1. a C vacancy near the interface of SiO2 on 4H-SiC(11-20), 0.8 Å into the 4H-SiC from interface 2, at a site bonded to 1 O + 3 Si: HSE06 (remark: one site in one model; one charge is only metastable; this method missed its lab check) vertical level above valence band of 4H-SiC (charge -2 to -1) 3.11 eV, relaxation energy after the vertical transition (charge -2 to -1) 0.58 eV, mass-weighted displacement ΔQ between the charge states (-1/-2) 1.8 amu^½ Å